Computed values

formula	symmetry	system	method	remark	result
cubic cobalt disilicide	Fm-3m	free-standing 0.75 nm thick (110) film, 4 atomic layers, with 5 O atoms/nm² adsorbed in an ordered layer on the top face	RPBE on rescaled r2SCAN geometries	this method missed its lab check on elements' work functions	(Φ_top + Φ_bottom)/2 5.05 eV
wurtzite gallium nitride	P63mc	defect pair of a gallium vacancy defect and a fluorine interstitial, charge -1, spin 1/2, about C1 symmetry, nucleus: Ga with 4 N at 1.94 to 1.95 Å, 4.69 Å from the atom with the most spin	HSE06	rough, as it's sensitive to the k-mesh; the isotropic part lacks core polarization	principal value of A(⁶⁹Ga) closest to zero 7.83 MHz; intermediate-magnitude principal value of the ⁶⁹Ga hyperfine tensor 7.93 MHz; largest-magnitude principal value of the ⁶⁹Ga hyperfine tensor 14.1 MHz
single Al adatom on the Al-terminated (001) surface of D0_22-Al3Nb	-	ideal cut, lowest-energy termination	r²SCAN	this method missed its lab check on pure metals' adatoms; this ideal face wouldn't be stable in equilibrium	migration energy Em 0.72 eV; migration barrier counted from the lowest metastable state on its path 0.67 eV
tetragonal perovskite barium titanate	-	arsenic dopant on an oxygen site, on the 1b site with 2 Ti neighbours at a mean 2.05 Å	DD-RSH-CAM	the perfect host is probably unstable at 0 K; an unsure finite-size correction; this method missed its lab check	ε(+5/+3) − Ev 2.24 eV; Ec − ε(+5/+3) 2.12 eV